Q: What does HSE06 give for a Nb–La defect pair (Nb_Zr–La_Zr) in m-ZrO₂ (charge -1, spin 1/2, about C1 symmetry, nucleus: Nb with 7 O at 1.98 to 2.29 Å, part of the defect and with the most spin)?
A: The net spin on the atom (in its Voronoi cell) is 0.752 electrons, the net s spin on the atom (in its PAW sphere) is 0.005 electrons, the net p spin on the atom (in its PAW sphere) is 0.006 electrons and the net d spin on the atom (in its PAW sphere) is 0.735 electrons.